First-principles data

ruthenium (Ru) [P63/mmc], (0001)[1-100] shear superimposed on a constant hydrostatic tensile stress of 2 GPa, other stress components relaxed, stress and strain relative to the hydrostatic state; r²SCAN; shortest Ru-Ru distance (among the unstrained crystal's neighbours, at the highest stress) 2.54 Å; longest Ru-Ru distance (among the unstrained crystal's neighbours, at the highest stress) 2.88 Å